Simulation summary

compound, system, theory, remark, result
near-interfacial O_i defect in an a-HfO₂/a-InGa₃Zn₂O₈ stack, "0.1 Å into the amorphous HfO2 from interface 2, bonded to 1 In + 2 O at charge +2, bonded to 2 Ga + 1 In + 1 Zn at charge -2", DFT-r2SCAN, one site in one model; one charge is only metastable; the glass itself may hold the carrier; the defect moves or rebonds away from this site; its depth differs with its charge; the same calculation in HSE06 missed its lab check, (+2/+1) charge transition level above the a-InGa₃Zn₂O₈ VBM -0.41 eV
germanium on the gallium site near the interface of a-Al₂O₃ on a-InGa₃Zn₂O₈, "0.6 Å into the amorphous InGa3Zn2O8 from interface 1, at a site bonded to 4 O", DFT-HSE06, one site in one model; one charge is only metastable; the glass itself may hold the carrier; this method missed its lab check, (+1/-1) charge transition level above the a-InGa₃Zn₂O₈ VBM 3.51 eV; energy from the +1/-1 transition level up to the amorphous InGa₃Zn₂O₈ CBM -0.65 eV; (+1/-1) charge transition level above the a-Al₂O₃ VBM 3.26 eV; energy from the +1/-1 transition level up to the amorphous Al₂O₃ CBM 2.18 eV; (0/-1) charge transition level above the a-InGa₃Zn₂O₈ VBM 2.87 eV; energy from the 0/-1 transition level up to the amorphous InGa₃Zn₂O₈ CBM -0.01 eV